Simulation summary

r²SCAN gives B2LaO6Y(110) surface (Pmc21) a surface energy σ of 1.09 J/m2.